Computed values

BiCu3S4 (space group P-43m)
functional: GGA-PBEsol
density of states within about 0.2 eV of the Fermi level: 0.601 states/eV per atom
shear modulus (Hill average): 16.20 GPa
Young's modulus (Hill average): 45.50 GPa
elastic constant C11: 97.79 GPa
elastic constant C12: 69.67 GPa
elastic constant C44: 17.81 GPa

Co2MnPb3 (space group Cmmm), lattice parameters set to MnCo2Sn3 values
functional: HSE06 hybrid DFT
remark: doubtful: it relaxed to a cell whose proportions differ from the given one's by over 8%
density of states within about 0.2 eV of the Fermi level: 0.241 states/eV per atom
spin polarisation near the Fermi level: 24.89 %
largest spin moment on one atom: 4.070 μB

GaLi2Mg (space group Fm-3m)
functional: r2SCAN meta-GGA
density of states within about 0.2 eV of the Fermi level: 0.282 states/eV per atom
mean Fermi velocity: 10.01 10⁵ m/s
Drude plasma energy (mean over directions): 6.784 eV
resistivity times mean free path, ρλ (mean over directions): 10.85 10⁻¹⁶ Ω m²

AgHf4N2Zn (space group P-6m2)
functional: MS-PBEl
density of states within about 0.2 eV of the Fermi level: 0.477 states/eV per atom

GaZnZr6 (space group P-6m2)
functional: HSE06 hybrid DFT
density of states within about 0.2 eV of the Fermi level: 0.910 states/eV per atom

Pd2Si (space group Fm-3m)
functional: DFT-LDA
density of states within about 0.2 eV of the Fermi level: 0.580 states/eV per atom
mean Fermi velocity: 5.593 10⁵ m/s

InPdTi (space group P6_3/mmc), lattice parameters set to TiPdAl values
functional: SCAN+rVV10
density of states within about 0.2 eV of the Fermi level: 0.598 states/eV per atom

AuIrV6 (space group Pm-3)
functional: r2SCAN meta-GGA
density of states within about 0.2 eV of the Fermi level: 1.095 states/eV per atom

AuHfTa (space group P4/nmm)
functional: HSE06 hybrid DFT
density of states within about 0.2 eV of the Fermi level: 0.523 states/eV per atom

AlOZr2 (space group P6_3/mmc)
functional: mBEEF
density of states within about 0.2 eV of the Fermi level: 0.587 states/eV per atom

CoGeNb (space group P6_3mc)
functional: optB86b-vdW
density of states within about 0.2 eV of the Fermi level: 0.275 states/eV per atom

Hf3Se5Te (space group P3m1)
functional: DFT-LDA
density of states within about 0.2 eV of the Fermi level: 0.164 states/eV per atom

AsGeMo (space group P4/nmm)
functional: LDA (VWN)
density of states within about 0.2 eV of the Fermi level: 0.788 states/eV per atom

TiTaCu (space group P4/nmm)
functional: GGA-PBEsol
density of states within about 0.2 eV of the Fermi level: 0.909 states/eV per atom

As2Y3 (space group R-3m)
functional: GGA-PBEsol
density of states within about 0.2 eV of the Fermi level: 0.784 states/eV per atom
shear modulus (Hill average): 24.47 GPa
Young's modulus (Hill average): 64.46 GPa
elastic constant C11: 110.2 GPa
elastic constant C12: 31.34 GPa
elastic constant C13: 34.68 GPa

BaCuFeO5Y (space group P4mm), ε_[001] = +2%, uniaxial
functional: GGA-PBEsol
remark: not the ground state
density of states within about 0.2 eV of the Fermi level: 0.220 states/eV per atom
spin polarisation near the Fermi level: -17.78 %
largest spin moment on one atom: 3.262 μB
energy relative to the unstrained cell: 1.355 meV/atom
uniaxial stress, positive in tension: 1.712 GPa